Computed values

crystal & symmetry & system & functional & result & experiment \\
\hline
Cu$_{5}$Ga$_{5}$O$_{10}$N$_{2}$ & P2/m & - & r2SCAN+U+rVV10 & magnetic moment per atom 0.00 Bohr magnetons per atom & - \\
N$_{31}$Pm$_{31}$SYb & P-1, no. 2 & - & HSEsol & E$_{form}$ -1.63 eV per atom & - \\
Ti5Re3Ru & P3m1 & - & r2SCAN & ρ 10.95 g/cm^3; energy relative to competing phases -5 meV/atom; cohesive energy of the solid 6.34 eV per atom; DOS at E$_{F}$ 0.62 per eV per atom & - \\
WMo$_{2}$GaSi$_{5}$ & P1 & - & r2SCAN & calculated band gap E$_{g}$ 0.00 eV & - \\
tetragonal Mo$_{2}$N & - & (101) facet & r2SCAN & electron work function 3.87 eV & Mo2N (phase not stated): work function = 5.33 eV \\
ordered Na$_{0.5}$Li$_{0.5}$InTe$_{2}$ & R$\bar{3}$m & start: HSE06 & G0W0@HSE06 & minimum direct energy gap E$_{g}$ from HSE06-based G₀W₀ 1.04 eV; minimum direct gap minus fundamental gap (G0W0 on HSE06) 0.33 eV & - \\
BaAl$_{4}$O$_{7}$ & Pmn2$_{1}$ & - & HSE06 & calculated band gap E$_{g}$ 6.06 eV & - \\
Ta2WPd & P4/nmm & - & r2SCAN & ρ 16.30 g/cm^3; energy relative to competing phases 0 meV/atom; cohesive energy of the solid 7.24 eV per atom; DOS at E$_{F}$ 0.69 per eV per atom & - \\
NaMoO$_{3}$ & Cmcm & (151) facet & r2SCAN & electron work function 3.81 eV & - \\
Sc2AsSe & R-3m & - & r2SCAN & magnetic moment per atom 0.00 Bohr magnetons per atom & - \\
Ga7P7H3Cl3 & Pmn21 & - & HSE06 & calculated band gap E$_{g}$ 2.62 eV & - \\
K$_{2}$CuAs & Cmcm & (100) facet & r2SCAN & ionization potential (IP) 1.59 eV & - \\